Calculated properties

Crystal; Symmetry; System; Functional; Result
orthorhombic NbMoO5; Amm2, no. 38; -; DFT-PBE; longest O–neighbour distance in the first coordination sphere 2.095 Å
orthorhombic Ba2TiSnO6; Pmm2, no. 25; -; DFT-PBE; longest O–neighbour distance in the first coordination sphere 2.107 Å
BaTiO3; Amm2; -2% biaxial strain in the (100) plane; DFT-PBEsol; "longest O–neighbour distance in the first coordination sphere 2.009 Å; out-of-plane strain normal to (100) 1.357 %"
WTiO4; Pnc2; -1.6% uniaxial strain along [100]; DFT-PBEsol; "longest O–neighbour distance in the first coordination sphere 2.072 Å; average transverse strain 0.484 %"
orthorhombic CuO; Cmce, no. 64; -2.4% (001) biaxial strain; r2SCAN+rVV10; longest O–neighbour distance in the first coordination sphere 2.004 Å
orthorhombic Ta2O5; Pmm2, no. 25; uniaxial [100] strain of -0.5%; DFT-PBE; "longest O–neighbour distance in the first coordination sphere 2.167 Å; average transverse strain 0.042 %"
BaTiO2S; Pm; -0.8% uniaxial strain along [010]; DFT-PBE; "longest O–neighbour distance in the first coordination sphere 1.950 Å; average transverse strain 0.383 %"
monoclinic ordered Ta0.25Nb0.75O2; C2/m, no. 12; uniaxial [100] strain of -1%; DFT-PBE; "longest O–neighbour distance in the first coordination sphere 2.087 Å; average transverse strain 0.399 %"